Calculations on CsHg<sub>2</sub>InSe<sub>4</sub> (I222, no. 23) with DFT (PBEsol) yield an elastic Debye temperature θ<sub>D</sub> of 120.6 K. Calculations on Al<sub>2</sub>Se<sub>5</sub> (I4/m, no. 87) with AM05 yield an elastic Debye temperature θ<sub>D</sub> of 248.9 K. With PET-MAD-S 1.6 (machine-learned potential), we obtain for Al<sub>4</sub>AsGaN<sub>4</sub> (Imm2, no. 44) an elastic Debye temperature θ<sub>D</sub> of 640.3 K. With PET-OMAD-S (machine-learned potential), we obtain for In4BSb5 (Imm2) an elastic Debye temperature θ<sub>D</sub> of 202.7 K.